Computed values

According to B3LYP-D4/C-PCM, the first transition state in the aqueous cleavage of the Si-F bond of Si(SiH3)3-F (a cluster model of silicon after a halogen's etch) by water (6 further explicit waters, in pure water, associative path; at this point: Si-O forms and H transfer) has a length of the Si–F bond to the leaving group of 1.804 angstrom, a modulus of the imaginary frequency ω_i of 292 1/cm, a length of the partially formed Si-O bond of 1.976 angstrom and an entering group–reaction centre–leaving group angle of 177 deg.
At the ωB97X-D3(BJ) level, the transition state of the gas-phase ligand exchange WOF4 + SiH2I2 → WOF3I + SiH2FI (singlet path) shows a r_Si–F (forming bond) of 1.78 angstrom and a Mayer bond order of the forming Si-F bond of 0.63.